Computed values

r2SCAN shifted to the HSE06 gap gives orthorhombic NiNa3H5 (Cmcm, orthorhombic) an a-axis refractive index at 589 nm of 2.24, a refractive index along the b axis at 589 nm of 3.04 and a refractive index for 589 nm light polarised parallel to the c-axis of 2.21.